LDA run on Ca2SnZrO6 (#225) finished: calculated band gap = 3.64 eV
PBEsol run on Hf2ZrSnO8 (P1) finished: calculated band gap = 3.38 eV
r2SCAN+rVV10 run on B2NP (#8), -2.4% uniaxial strain parallel to [001] finished: calculated band gap = 0.00 eV
HSEsol run on ScSi2TaO8 (#119) finished: calculated band gap = 5.40 eV